CuGaSeS (I2₁2₁2₁), nitrogen dopant on a selenium site (NSe), in the growth that favours it most by r²SCAN with HSE06 band edges -> ΔH_f (E_F = E_VBM + E_g/2) 1.80 eV
C₁₁H₁₆Cl₃N₅Pd (P1̄), selenium dopant on a chlorine site (SeCl), site 2i at 0.05 0.89 0.79, in equilibrium with the phases into which the crystal would decompose by r²SCAN+rVV10 with HSE06 band edges -> defect formation energy of the +1 charge state for E_F at the valence band edge 0.28 eV, defect formation energy of the 0 charge state for E_F at the valence band edge 0.66 eV, defect formation energy of the -1 charge state for E_F at the valence band edge 2.87 eV